Compound; System; Theory; Bond length from Cd to the ligand's O [Å]; Shortest bond length from Cd to water [Å]; Longest bond length from Cd to water [Å]
[Cd(H3SiO4)(H2O)5]+ in water; "octahedral, singlet, ligand bound by 1 O, protonated at O ×3; ligand, in any protonation state: silicate"; B3LYP-D4/C-PCM with no outer waters; 2.198; 2.352; 2.397